According to rev-vdW-DF2, the reaction SiH2Br* → SiH2* + Br* on Mo(321) (remark: this method missed its lab check) has an activation barrier from the adsorbed reactant of 0.12 eV.
At the optB88-vdW//rev-vdW-DF2 level, CH3CCH* → CH3CC* + H* on Ru(10-11) (remark: the same calculation in rev-vdW-DF2 missed its lab check) shows an activation barrier from the adsorbed reactant of 0.50 eV and an energy of the transition state relative to the gas-phase reactant of -2.63 eV.